According to r2SCAN, ScPd2Al3 (P6/mmm) has an average volume per atom of 16.6 A^3/atom.

According to r2SCAN+rVV10, monoclinic Cr1 Cs1 P2 S2 Se5 (C2, No. 5) has an average volume per atom of 27.4 A^3/atom.

At the r2SCAN level, orthorhombic Eu₂BiInO₇ (europium bismuth indium oxide) (Imma, No. 74) shows an average volume per atom of 13.9 A^3/atom.

According to r2SCAN, hexagonal YbCdPb intermetallic (P6̄2m, No. 189) has an average volume per atom of 27.1 A^3/atom.

At the r2SCAN+rVV10 level, monoclinic RbNaInCl₃ (rubidium sodium indium chloride) (P2₁/m, No. 11) shows an average volume per atom of 32.8 A^3/atom.

At the r2SCAN+rVV10 level, tetragonal Ba₄BiTe₂ (barium bismuth telluride) (I4₁/amd, No. 141) shows an average volume per atom of 46.1 A^3/atom.

At the r2SCAN+rVV10 level, monoclinic C₁₄H₁₀Cl₂N₂ (P2₁/c, No. 14) shows an average volume per atom of 10.4 A^3/atom.

At the r2SCAN+rVV10 level, trigonal AgCdInCl₆ (silver cadmium indium chloride) (P3̄1c, No. 163) shows an average volume per atom of 24.4 A^3/atom.